{"compound": "β-Si3N4(0001) with 6.0 NH2 and 6.0 NH per nm²", "system": "N atom (in ClH4HfN2; bonded to 2 H and Hf; one of 2 alike) of the adsorbed product of the step N-HfCl2(NH2)* + NH3 → N-HfCl(NH2)2* + HCl (earlier: HfCl4 binds at N-H and loses Cl as HCl, then NH3 replaces the grafted group's Cl with NH2, releasing HCl), coverage 0.67 per nm²", "method": "HSE06 ΔSCF on r2SCAN+rVV10 geometries", "remark": "its lab check passed, but had no case like this; the product may have lower forms", "binding energy Eb of the nitrogen 1s level with respect to the vacuum level of the surface without adsorbates (calibrated to one measured line) [eV]": 400.80, "ΔEB(N 1s) relative to the substrate line [eV]": 0.36}
{"compound": "α-cristobalite SiO₂(101) surface with 4.9 single silanol groups per nm²", "system": "N atom (in C16H41N4Nb; bonded to 2 C and Nb) of reacted Nb(NtBu)(NEt2)3 (turned into C16H41N4Nb (with H2 from the slab, on O)), 0.61 nm⁻² coverage", "method": "HSE06 ΔSCF on r2SCAN+rVV10 geometries", "remark": "its lab check passed, but had no case like this; other products may be lower", "binding energy Eb of the nitrogen 1s level with respect to the vacuum level of the surface without adsorbates (calibrated to one measured line) [eV]": 403.88}